Calculated properties

LDA predicts that rhombohedral SnHg4Se2Te3 (R3m, no. 160) (remark: doubtful) has a density of states N(E) averaged over approximately EF ± 0.2 eV of 0.254 states/eV per atom. HISS gives triclinic Li7In (P-1, no. 2) a lowest Γ-point phonon frequency excluding acoustic modes (imaginary reported as negative) of 84.55 1/cm. MACE-MPA-0 (machine-learned potential) gives monoclinic Sc2AlBN4 (Pm, no. 6) a volume per atom of 10.6 Å^3/atom. HSE06 gives tetragonal CdMnSi (P4/nmm, no. 129) (remark: not the ground state) a bulk modulus B of 64 GPa. r2SCAN predicts that LiLuNiSi (F-43m) has a ΔHf of -0.58 eV atom⁻¹. PBEsol predicts that VRe (R-3m) has a volume per atom of 14.0 Å^3/atom. rev-vdW-DF2 predicts that tetragonal Fe7Mn3PdNi3 (P4mm, no. 99) (remark: doubtful) has a density of states N(E) averaged over approximately EF ± 0.4 eV of 1.075 states/eV per atom, a degree of spin polarisation around EF of -15.93 % and a largest single-site spin moment (m_max) of 2.589 μ_B. MACE-MPA-0 (machine-learned potential) gives In2MnZr2S6 (C2/m) a lowest Γ-point phonon frequency excluding acoustic modes (imaginary reported as negative) of 29.48 1/cm.